Computed values

BEEF-vdW run on Mg3P2 (P-3m1) finished: mh* (harmonic average over directions) = 0.331 m_e, Hill-averaged shear modulus GH = 27.58 GPa, Young's modulus E in the Hill approximation = 71.96 GPa, elastic constant C11 = 115.7 GPa, elastic constant C12 = 53.18 GPa
r2SCAN meta-GGA run on Zn2OSe (I-42d) finished: mh* (harmonic average over directions) = 0.417 m_e